Calculated properties

Formula & System & Functional & r(C···F) of the scissile bond in the transition structure [Å] & Magnitude of the TS imaginary frequency with the slab atoms held fixed [cm-1] & net QTAIM charge on the adsorbate in the transition state [e] & ZPE difference between transition state and initial state [eV] \\
\hline
the reaction CF* → C* + F* on Ru(0001) precovered with 5.9 N per nm² & 1.02 nm² cell & rev-vdW-DF2 & 1.94 & 203 & -0.82 & -0.04 \\